## (10-10)-oriented trigonal NbTa2C3 surface [P-3m1], 10.9 Å film
HSE results
N(E) within ~0.2 eV of EF: 0.234 states/eV per atom

## orthorhombic GaZr3O [Cmcm]
SevenNet-0 (machine-learned potential) results
lowest Γ-point phonon frequency excluding acoustic modes (imaginary reported as negative): 70.13 cm⁻¹

## rhombohedral Ta2NbV2C5 [R-3m], N substituting for C (next to 3 Nb and 3 V), 1 in 20
rev-vdW-DF2 results
remark: doubtful: the cells may differ in a second way, such as a distortion that only some of them made, so their differences needn't come from the stated change
N(E) within ~0.4 eV of EF: 0.384 states/eV per atom

## orthorhombic Tl2Al4Ga3Hf3 [F222]
LDA results
remark: doubtful: it includes the strain energy of another functional's geometry
ΔHf: -0.27 eV/atom

## (010)-oriented monoclinic Zn2Ba2PAsO surface [Cm], 10.1 Å film
HSE results
calculated min. direct gap: 1.664 eV

## triclinic VTa7C8 [P-1], Si substituting for C (site 4 of 4), 1 in 16
r²SCAN+SOC results
N(E) within ~0.4 eV of EF: 0.323 states/eV per atom

## (101)-oriented tetragonal WNb4Si3 surface [I4/mcm], 6.7 Å film
r²SCAN results
calculated band gap: 0.00 eV

## tetragonal cadmium indium selenide [I41/amd]
GGA-PBEsol results
remark: doubtful: the average over energy may be far from the value at the Fermi level itself, and can even change the other way
N(E) within ~0.4 eV of EF: 0.260 states/eV per atom

## SrRhO6At [P312]
HSE03 results
calculated min. direct gap: 1.942 eV

## orthorhombic Cd2ZnMgO4 [Pmmm]
HSE results
remark: doubtful: it includes the strain energy of another functional's geometry
ΔHf: -1.46 eV/atom

## rhombohedral CoRuVSi3 [R3m], Pt substituting for Ru, 1 in 4
r²SCAN+SOC results
substitutional energy: -0.75 eV

## HfTi4Te10 [P-3m1], S substituting for Te (site 5 of 5), 1 in 30
optPBE-vdW results
N(E) within ~0.4 eV of EF: 0.520 states/eV per atom

## orthorhombic Cu7Ag [Fmmm], Zn substituting for Ag, 1 in 4
LDA results
remark: doubtful: it includes the strain energy of another functional's geometry
substitutional energy: -0.92 eV

## rhombohedral Al7P6Sb [R3], Ge substituting for P (site 2 of 2), 1 in 24
HSE results
calculated largest energy gap near the Fermi level: 1.479 eV
calculated ε(lowest unoccupied) − ε(highest occupied): 0.000 eV

## monoclinic Al27Ir8Ta [Cm], close pair
HSEsol results
remark: doubtful: it includes the strain energy of another functional's geometry
pair binding energy (negative = bound): 0.024 eV

## monoclinic Al3B5N5P3 [Cm]
LDA results
hole effective mass (harmonic mean over directions): 0.491 m_0